Calculated properties

Within r²SCAN+rVV10, the reaction O-H* + BCl3 + H2O → O-BCl2* + HCl + H2O (first ligand exchange) on α-cristobalite SiO2(101) with 4.9 single silanols per nm² (1.63 nm² cell) is found to have a d(B–O) of the new bond in the product of 1.33 Å.
Within r²SCAN+rVV10, the reaction O-H* + B(OEt)3 → O-B(OEt)2* + EtOH (first ligand exchange) on (0001) surface of α-Al2O3, hydroxylated with 15.3 bridging OH per nm² (1.37 nm² cell) is found to have a d(B–O) of the new bond in the product of 1.34 Å.